{"compound": "gaseous SnH3(NHtBu)", "system": "name: (tert-butylamido)trihydridotin", "method": "r2SCAN-D4//ωB97X-D3(BJ)", "remark": "not checked against measurements; the ion is at best metastable", "adiabatic EA [eV]": -0.05, "anion vertical detachment energy [eV]": 1.18}
{"compound": "amorphous In-Ga-Zn oxide (In:Ga:Zn = 2:1:1)", "system": "Zn atom (bonded to 4 O; 3.95 Å from the defect) at an O vacancy holding two H (charge 0; as two H on metals; the missing O was bonded to 1 In, 1 Ga and 2 Zn; nearest metals In at 1.9 Å, Ga at 2.0 Å, Zn at 2.1 Å, Zn at 2.2 Å and Zn at 3.6 Å)", "method": "r2SCAN", "remark": "such values missed their lab check; a learned potential made the glass", "⁶⁷Zn quadrupole coupling C_Q (eQV_zz/h) [MHz]": 35.4, "quadrupolar asymmetry": 0.75}
{"compound": "bare, distorted (100) surface of cubic TaN", "system": "surface Ta atom (bonded to 5 N, and to O of the adsorbate; 0.6 Å below the adsorbate-free surface's top heavy atom; one of 2 alike) beside intact adsorbed HCOOH, areal coverage of 0.65 per square nanometer", "method": "PBEsol ΔSCF on r2SCAN+rVV10 geometries", "remark": "its lab check passed, but had no case like this; the thin slab distorts; the surface is metastable, as it has a lower form; the slab is probably too thin, so it may be 0.4 eV off; at best metastable, as a reacted form is lower", "XPS chemical shift of Ta 4f7/2 from the substrate component [eV]": -0.18}
{"compound": "interstitial O at the 180° domain wall on (010) in polar orthorhombic (Pca21) Hf0.5Zr0.5O2", "system": "Pbca-like wall with tetragonal mode reversed and polar layers in registry, layered cation order along c, q = -2, defect at (0.5, 0, 1) in the nonpolar parent cell, one defect per 53 Å² of wall, wall motion with O passing through the cation plane", "method": "r2SCAN on r2SCAN+rVV10 geometries", "remark": "not checked against measurements; the defect partly reverses its neighbours; the defect changes its form as the wall passes; a layer can be half reversed, so the wall's places are only nominal; the extra O can hold its layer partly reversed; a lower path may be missing; uncorrected for its images' field, which can attract the wall", "largest overall uphill energy for the domain wall to get past the defect, easier of the two directions [eV]": 0.976, "highest overall energy barrier for domain-wall motion past the defect in the harder direction [eV]": 0.989}